First-principles data

Q: What does PBEsol give for monoclinic Ta₂AlLuSe₈ (Cm, monoclinic)?
A: The formation energy is -0.77 eV/atom.